Computed values

The complex formed by a hydrogen interstitial defect and a tantalum dopant on a hafnium site in monoclinic HfO2 (space group P21/c) (total magnetic moment 0 μB for q = +2 and 1 μB for q = +1, metastable configuration at q = +1) was studied in HISS (remark: one charge is never the lowest (negative U); the pair isn't bound at some charges; this method missed its lab check), where its transition level above valence band (+2/+1) equals 4.87 eV and its transition level below conduction band (+2/+1) equals 1.70 eV.